compound	space group	system	method	remark	adsorption energy per O atom (against ½ O2, negative if bound, without zero-point energy) [eV]
PtAl	P2₁3, cubic	freestanding 1.22 nm (100) film, 10 atomic layers thick, Al/Pt termination on both sides, each cut 0.92 Å above the adjacent Al/Pt layer, ordered O adsorption on the top side at a coverage of 4.2 atoms/nm²	DFT (r2SCAN)	not checked against measurements	-2.81